DFT results

crystal  symmetry  system  theory  remark  300 K electron mean free path [nm]
rock salt ZrN  -  -  PBEsol  -  6.085
NaCl-type SnAs  -  -  PBEsol  -  12.55
AgAl  P63/mmc  -  PBEsol  -  11.28
NaCl-type LaTe  -  at a pressure of 3 GPa  PBEsol  -  6.730
cubic ordered Ta₀.₅Nb₀.₅W  No. 216  cell parameters taken from TaW₂Mo  r2SCAN  doubtful  11.61
rock salt HfN  No. 225  -  PBEsol  -  6.029
cubic YB₆  No. 221  at a pressure of 5 GPa  r2SCAN  doubtful  4.140
B2 MgRh  -  -  PBEsol  -  15.68